Calculated properties

r2SCAN with HSE06 band edges run on HoTaO4 (C2/c), Ti on Ta's site finished: full width at half maximum of the emission band at 300 K for electron capture at charge 0 = 0.69 eV
HSE06 run on Sr2Zn2O2SeS (P3m1), F on O's site, site 1c at 2/3 1/3 0.94 (remark: further charges may be stable) finished: charge-state transition level (+/-) referenced to the VBM = 3.04 eV, charge-state transition level (+/-) under the CBM = 0.06 eV
r2SCAN with HSE06 band edges run on cubic magnesium cadmium oxide MgCd3O4 (P-43m, no. 215), Mg_i defect, in the growth that favours it most (remark: further charges may be stable) finished: defect formation energy of the +2 charge state for EF at the valence band edge = -2.33 eV, defect formation energy of the +1 charge state for EF at the valence band edge = -0.62 eV, defect formation energy of the 0 charge state for EF at the valence band edge = 1.18 eV
HSE06 run on monoclinic BaMn3(P2O7)2(100) slab (P21/c, no. 14), terminated by a half layer of MnO2 over O, from the bulk band edges finished: electron affinity χ = 2.5 eV